## Rb2NaAg2O4 (Cmcm)
DFT (r2SCAN) results
remark: the crystal is unstable
energy required to liberate one O2 molecule: 0.55 eV per molecule